DFT results

The reaction O-H* + O-Zr(NMe2)3* → (O)2Zr(NMe2)2* + HNMe2 (later ligand exchange; following O-H* + Zr(NMe2)4 → O-Zr(NMe2)3* + HNMe2; the grafted Zr is bonded to two O and one OH of the surface) on amorphous Ta2O5 with 4.7 OH per nm² (1.27 nm² cell) was studied in rev-vdW-DF2//r2SCAN+rVV10 (remark: r2SCAN+rVV10 missed its lab check on barriers; one patch of a glass that a learned potential made; the proton has already passed before the step; the saddle may be that of another motion; the starting fragment isn't quite the equation's), where its activation barrier (from the start of the path) equals 0.52 eV, its reverse barrier (from the adsorbed products) equals 0.15 eV and its overall barrier (largest rise from any state to a later one, desorption included) equals 0.99 eV.
the H interstitial near the interfaces of a Hf0.5Zr0.5O2/SiO2/Si(001) gate stack (3.1 Å into the amorphous Hf0.5Zr0.5O2 from interface 2, the first interface of SiO2 with Hf0.5Zr0.5O2, bonded to 1 O at charge +1, bonded to 2 Hf + 1 Zr at charge -1) was studied in HSE06 (remark: one site in one model; one charge is only metastable; the glass itself may hold the carrier; this method missed its lab check), where its transition level above valence band of Si (+1/-1) equals 1.14 eV, its transition level below conduction band of Si (+1/-1) equals -0.02 eV, its transition level above valence band of amorphous SiO2 (+1/-1) equals 4.62 eV, its transition level below conduction band of amorphous SiO2 (+1/-1) equals 2.85 eV, its transition level above valence band of amorphous Hf0.5Zr0.5O2 (+1/-1) equals 4.29 eV and its transition level below conduction band of amorphous Hf0.5Zr0.5O2 (+1/-1) equals 1.02 eV.
Within HSE06, S on O's site next to interstitial F in α-quartz SiO2 [P3221] (charge 0, spin 1/2, about C1 symmetry, nucleus: O with 2 Si at 1.61 to 1.62 Å, 2.88 Å from the atom with the most spin) is found to have an isotropic ¹⁷O hyperfine coupling a of -14.0 MHz, an axial ¹⁷O hyperfine coupling b (A∥ = a + 2b) of -3.56 MHz, a quadrupole coupling eQVzz/h of ¹⁷O of -5.45 MHz, a field-gradient asymmetry η of 0.19, a net spin on the atom (in its Voronoi cell) of 0.026 electrons and a net s spin on the atom (in its PAW sphere) of 0.002 electrons.
An O atom (neighbours In at 2.04 Å (which has 3 O), In at 2.07 Å (5 O), In at 2.10 Å (6 O); 2.98 Å from the defect) at an O vacancy with one H 3.2 Å away (charge 0; as H on metal; the missing O was bonded to 1 In and 2 Ga; the metals nearest to the vacant site are In at 1.6 Å, Ga at 2.0 Å, Ga at 2.7 Å, Ga at 3.5 Å and In at 3.7 Å) in amorphous In-Ga oxide (In:Ga = 1:1) was studied in r²SCAN (remark: not checked against measurements; a learned potential made the glass; this form is never the stable one in HSE06), where its isotropic ¹⁷O hyperfine coupling equals -38.1 MHz, its principal ¹⁷O hyperfine value (smallest in size) equals -25.4 MHz, its principal ¹⁷O hyperfine value (middle in size) equals -25.9 MHz and its principal ¹⁷O hyperfine value (largest in size) equals -63.0 MHz.
Within DD-RSH-CAM, a substitutional Pd impurity at the As site (Pd_As) in monoclinic As2Se3 [P2_1/c, monoclinic] (4e Wyckoff site, 3 Se neighbours, mean distance 2.42 Å) is found to have a distance from the Pd atom to its nearest neighbour, Se (charge +1) of 2.42 Å, a displacement of the Pd atom from the lattice site (charge +1) of 0.51 Å, a distance from the Pd atom to its nearest neighbour, Se (charge 0) of 2.43 Å, a displacement of the Pd atom from the lattice site (charge 0) of 0.46 Å, a distance from the Pd atom to its nearest neighbour, Se (charge -1) of 2.43 Å and a displacement of the Pd atom from the lattice site (charge -1) of 0.38 Å.
Within optB88-vdW//rev-vdW-DF2, the elementary step SiF(CH3)3* + * → SiF(CH3)2* + CH3* on Pt(111) (remark: the same calculation in rev-vdW-DF2 missed its lab check) is found to have an activation barrier from the adsorbed reactant of 1.06 eV and an energy of the transition state relative to the gas-phase reactant of 0.48 eV.
A N vacancy paired with a substitutional Sc impurity at the Ga site (V_N–Sc_Ga) in GaN (charge +2, spin 1/2, about Cs symmetry, nucleus: Ga with 4 N at 1.93 to 2.04 Å, 5.13 Å from the atom with the most spin) was studied in PBEsol on HSE06 geometries (remark: rough, as it's sensitive to the k-mesh; the isotropic part lacks core polarization), where its isotropic ⁶⁹Ga hyperfine coupling a equals 25.4 MHz and its axial ⁶⁹Ga hyperfine coupling b (A∥ = a + 2b) equals 1.61 MHz.
Within r2SCAN on HSE06 geometries, a N vacancy paired with a substitutional Be impurity at the B site (V_N–Be_B) in hexagonal BN (at the measured lattice, charge +1, spin 1/2, about Cs symmetry, nucleus: B with 3 N at 1.43 to 1.48 Å, 2.38 Å from the atom with the most spin, mean of 2 alike) (remark: this charge is never the stable one; in a test radical the isotropic part was over 25% off the all-electron value) is found to have an isotropic ¹¹B hyperfine coupling a of 11.4 MHz and an axial ¹¹B hyperfine coupling b (A∥ = a + 2b) of 1.47 MHz.